DFT-PBEsol gives NaScZn4N4 (space group P2/m) a min. optical phonon freq. at Γ (imag. as negative) of -78.50 cm⁻¹. EAM (force field) gives intermetallic PtAg3Cu4 (space group R3m) a min. optical phonon freq. at Γ (imag. as negative) of 29.02 cm⁻¹.